## monoclinic In5AlP6 [Pm]
PBE results
shortest In nearest-neighbour distance: 2.550 Å
first-shell In bond distance (max.): 2.618 Å

## monoclinic In2Al4NP5 [Cm]
r2SCAN results
shortest In nearest-neighbour distance: 2.233 Å
first-shell In bond distance (max.): 2.535 Å

## monoclinic InGaO3 [Cm]
PBEsol results
shortest In nearest-neighbour distance: 2.002 Å
first-shell In bond distance (max.): 2.207 Å

## monoclinic ordered In0.75Ga0.25P [Cm]
PBE results
shortest In nearest-neighbour distance: 2.533 Å
first-shell In bond distance (max.): 2.601 Å